Computed values

Crystal, Symmetry, System, Theory, Remark, Result
Nb4Zr2C3N3, "P3m1, No. 156", "biaxial ε∥ = +1.2%, (10-10) plane", SevenNet-0 (machine-learned potential), -, total energy per atom referenced to zero strain 4.060 meV/atom; mean in-plane stress (negative in compression) 4.617 GPa
FeTeSe, "Pmn21, No. 31", +0.75% uniaxial strain parallel to [010], DFT (PBEsol), -, total energy per atom referenced to zero strain 0.530 meV/atom; uniaxial normal stress (compression negative) 1.308 GPa
SiSn, "Pmma, No. 51", -2% uniaxial strain parallel to [010], DFT (PBE), -, total energy per atom referenced to zero strain 3.515 meV/atom; uniaxial normal stress (compression negative) -1.974 GPa
Al2PAs, R3m, -1% biaxial strain in the (0001) plane, DFT-LDA, -, total energy per atom referenced to zero strain 2.371 meV/atom; mean in-plane stress (negative in compression) -1.841 GPa
PdCoSe2 (palladium cobalt selenide), "R-3m, No. 166", "biaxial ε∥ = +2.4%, (0001) plane", PET-OMat-S (machine-learned potential), -, total energy per atom referenced to zero strain 6.351 meV/atom; mean in-plane stress (negative in compression) 2.173 GPa
TlTaS3 (thallium tantalum sulfide), "Pnma, No. 62", +0.75% uniaxial strain parallel to [100], PET-OMat-S (machine-learned potential), -, total energy per atom referenced to zero strain 0.131 meV/atom; uniaxial normal stress (compression negative) 0.176 GPa
TiWTe8 (titanium tungsten telluride), "P422, No. 89", "biaxial ε∥ = +2.4%, (001) plane", DFT (PBEsol), doubtful, total energy per atom referenced to zero strain 9.640 meV/atom
LaBiFe2O6 (lanthanum bismuth iron oxide), "R3, No. 146", "ε_biax = +2% in the (0001) plane, all other strains zero", DFT (PBE), doubtful, total energy per atom referenced to zero strain 9.658 meV/atom
YSiGeNbS8, "I-4m2, No. 119", "ε_biax = -3% in the (001) plane, all other strains zero", MACE-MPA-0 (machine-learned potential), -, total energy per atom referenced to zero strain 16.75 meV/atom; mean in-plane stress (negative in compression) -4.380 GPa
Mo4S6TeSe, -, "freestanding sheet, biaxially strained in plane by +1.5%", GFN1-xTB (tight binding), -, total energy per atom referenced to zero strain 4.132 meV/atom; mean normal membrane stress (tension positive) 1.372 N/m
SiC7, "P-43m, No. 215", "ε_biax = +2.4% in the (001) plane, all other strains zero", DFT (PBE), doubtful, total energy per atom referenced to zero strain 20.14 meV/atom
GaIn3PSb2As, "Pmm2, No. 25", "under uniaxial strain of -3% in the [001] direction, other dimensions fixed", PBE+D3, -, total energy per atom referenced to zero strain 6.229 meV/atom; uniaxial normal stress (compression negative) -2.232 GPa
ZrTaNb2N4 (zirconium tantalum niobium nitride), "Pmm2, No. 25", "biaxial ε∥ = -1.2%, (001) plane", SevenNet-l3i5 (machine-learned potential), -, total energy per atom referenced to zero strain 4.949 meV/atom; mean in-plane stress (negative in compression) -5.958 GPa
W-Mo compound W6Mo, "Fmmm, No. 69", +1.5% uniaxial strain parallel to [010], PET-OMat-S (machine-learned potential), -, total energy per atom referenced to zero strain 3.838 meV/atom; uniaxial normal stress (compression negative) 5.117 GPa
Tl2LiInCl6 (thallium lithium indium chloride), "P-3m1, No. 164", -1% uniaxial strain parallel to [0001], DFT (PBE), -, total energy per atom referenced to zero strain 0.338 meV/atom; uniaxial normal stress (compression negative) -0.259 GPa
SnSi3 (tin silicide), "P-4m2, No. 115", "ε_biax = +3% in the (001) plane, all other strains zero", DFT-LDA, -, total energy per atom referenced to zero strain 21.35 meV/atom; mean in-plane stress (negative in compression) 4.785 GPa